| formula | symmetry | method | static relative permittivity |
|---|---|---|---|
| Th4N4Cl3F | Cm | r²SCAN | 12.0 |